DFT results

With HSE06 ΔSCF on r2SCAN geometries, we obtain for an O atom (neighbours Ga at 1.86 Å (which has 5 O), Zn at 1.94 Å (4 O), In at 2.13 Å (5 O); 2.62 Å from the defect) at an O vacancy (charge 0; the missing O was bonded to 2 Ga and 1 Zn; nearest metals Zn at 1.6 Å, Ga at 1.8 Å, Ga at 1.8 Å, Zn at 3.2 Å and In at 3.4 Å) in a-InGaZnO<sub>4</sub> obtained at a quenching rate of 270 K ps⁻¹ (remark: not checked against measurements; a learned potential made the glass) a ΔE<sub>B</sub>(O 1s) with respect to the pristine-film O average of 0.07 eV.